Calculated properties

| Crystal | Space group | Case | Theory | Result |
|---|---|---|---|---|
| rubidium metavanadate | Pbcm, orthorhombic | at 300 K | r2SCAN | wavenumber below which vibrational modes carry 50% of the heat current 199 cm^-1 |
| LaB₂O₄F | Pbca, orthorhombic | at 300 K | r2SCAN | wavenumber below which vibrational modes carry 50% of the heat current 299 cm^-1 |
| CsMnC₃N₃ | Fm3̄m, cubic | at 600 K | r2SCAN | wavenumber below which vibrational modes carry 90% of the heat current 345 cm^-1 |
| KVS₂O₈ | C2/m, monoclinic | at 300 K | r2SCAN+U | wavenumber below which vibrational modes carry 50% of the heat current 95 cm^-1 |
| lanthanum tetraphosphate | C2/c, monoclinic | at 300 K | r2SCAN | wavenumber below which vibrational modes carry 50% of the heat current 50 cm^-1 |
| palladium(II) sulfite | P2₁/m, monoclinic | at 600 K | r2SCAN+rVV10 | wavenumber below which vibrational modes carry 90% of the heat current 180 cm^-1 |
| Fe2(SO4)3 | R-3 | at 300 K | r2SCAN+U | wavenumber below which vibrational modes carry 90% of the heat current 231 cm^-1 |
| magnesium carbodiimide | I4̄2d, tetragonal | at 300 K | r2SCAN | wavenumber below which vibrational modes carry 90% of the heat current 248 cm^-1 |
| TiGeO₄ | P2₁/c, monoclinic | at 300 K | r2SCAN | wavenumber below which vibrational modes carry 50% of the heat current 143 cm^-1; wavenumber below which vibrational modes carry 90% of the heat current 319 cm^-1 |
| YGG garnet | - | at 300 K | r2SCAN | wavenumber below which vibrational modes carry 50% of the heat current 53 cm^-1; wavenumber below which vibrational modes carry 90% of the heat current 114 cm^-1 |
| Sm₂CoS₂O₁₄Te₂ | P1̄, triclinic | at 300 K | r2SCAN+U | wavenumber below which vibrational modes carry 50% of the heat current 40 cm^-1; wavenumber below which vibrational modes carry 90% of the heat current 154 cm^-1 |
| K₂Mg(H₂P₂O₇)₂·2H₂O | P1̄, triclinic | at 300 K | r2SCAN | wavenumber below which vibrational modes carry 90% of the heat current 217 cm^-1 |
| P2O5 | Fdd2 | at 300 K | r2SCAN | wavenumber below which vibrational modes carry 50% of the heat current 98 cm^-1; wavenumber below which vibrational modes carry 90% of the heat current 410 cm^-1 |
| WZrMgO₆ | P4₂nm, tetragonal | at 300 K | r2SCAN | wavenumber below which vibrational modes carry 50% of the heat current 75 cm^-1; wavenumber below which vibrational modes carry 90% of the heat current 239 cm^-1 |
| garnet-type CGGG | - | at 600 K | r2SCAN | wavenumber below which vibrational modes carry 50% of the heat current 55 cm^-1; wavenumber below which vibrational modes carry 90% of the heat current 160 cm^-1 |
| Ni₂WC₈N₈ | I4/mcm, tetragonal | at 300 K | r2SCAN | wavenumber below which vibrational modes carry 90% of the heat current 268 cm^-1 |
| low albite (AlNaSi₃O₈) | - | at 300 K | r2SCAN | wavenumber below which vibrational modes carry 50% of the heat current 143 cm^-1 |
| Rb3V5O14 | P31m | at 300 K | r2SCAN | wavenumber below which vibrational modes carry 50% of the heat current 72 cm^-1 |
| Ba2Mn(PO4)2 | P21/c | at 300 K | r2SCAN+U | wavenumber below which vibrational modes carry 50% of the heat current 40 cm^-1; wavenumber below which vibrational modes carry 90% of the heat current 163 cm^-1 |
| LiLaC₂N₄ | P2₁/m, monoclinic | at 300 K | r2SCAN | wavenumber below which vibrational modes carry 50% of the heat current 58 cm^-1; wavenumber below which vibrational modes carry 90% of the heat current 190 cm^-1 |
| gamma-barium metaphosphate | - | at 600 K | r2SCAN | wavenumber below which vibrational modes carry 90% of the heat current 887 cm^-1 |
| Mg4P6N12Se | I-43m | at 600 K | r2SCAN | wavenumber below which vibrational modes carry 50% of the heat current 69 cm^-1; wavenumber below which vibrational modes carry 90% of the heat current 218 cm^-1 |
| Fe₄Cu₃NdO₁₂ | Im3̄, cubic | at 300 K | r2SCAN+U | wavenumber below which vibrational modes carry 50% of the heat current 65 cm^-1; wavenumber below which vibrational modes carry 90% of the heat current 192 cm^-1 |
| Sr(N3)2 | Fddd | at 300 K | r2SCAN | wavenumber below which vibrational modes carry 50% of the heat current 56 cm^-1; wavenumber below which vibrational modes carry 90% of the heat current 143 cm^-1 |
| SnSbO4 | Cmmm | at 600 K | r2SCAN | wavenumber below which vibrational modes carry 50% of the heat current 78 cm^-1; wavenumber below which vibrational modes carry 90% of the heat current 348 cm^-1 |
| Bi₄Au₃Ce₃ | I4̄3d, cubic | at 300 K | r2SCAN+rVV10 | wavenumber below which vibrational modes carry 50% of the heat current 22 cm^-1; wavenumber below which vibrational modes carry 90% of the heat current 48 cm^-1 |
| Be₃ZnRbF₉ | P6̄c2, hexagonal | at 300 K | r2SCAN | wavenumber below which vibrational modes carry 50% of the heat current 49 cm^-1 |
| RbLi₂Ga₂B₃O₉ | P2/c, monoclinic | at 600 K | r2SCAN | wavenumber below which vibrational modes carry 50% of the heat current 68 cm^-1 |
| CuNaC₂ | P4/mmm, tetragonal | at 300 K | r2SCAN | wavenumber below which vibrational modes carry 50% of the heat current 151 cm^-1 |
| MnFeP4O12 | C2/c | at 300 K | r2SCAN+U | wavenumber below which vibrational modes carry 50% of the heat current 86 cm^-1; wavenumber below which vibrational modes carry 90% of the heat current 250 cm^-1 |
| Mo₂YCaO₈ | I4̄, tetragonal | at 300 K | r2SCAN+U | wavenumber below which vibrational modes carry 50% of the heat current 56 cm^-1; wavenumber below which vibrational modes carry 90% of the heat current 217 cm^-1 |
| KSn₄P₃O₁₂ | R3c, rhombohedral | at 300 K | r2SCAN | wavenumber below which vibrational modes carry 90% of the heat current 98 cm^-1 |